Calculated properties

With PBEsol on HSE06 geometries, we obtain for the ($\mathrm{B_{Si}}$ + $\mathrm{K_{i}}$) complex in low quartz (silica) (charge +1, spin 1/2, about C1 symmetry, nucleus: K with 7 O at 2.44 to 2.93 Å, part of the defect, 2.44 Å from the atom with the most spin) (remark: the isotropic part lacks core polarization) a ³⁹K isotropic hyperfine parameter a of -1.44 MHz and an anisotropic ³⁹K hyperfine constant b (A∥ = a + 2b) of 0.11 MHz.